DFT results

formula; symmetry; theory; net magnetic moment [μB/atom]
FeBe4Al; F-43m; r²SCAN; 0.00
Na6MnS4; P6_3mc; r²SCAN; 0.00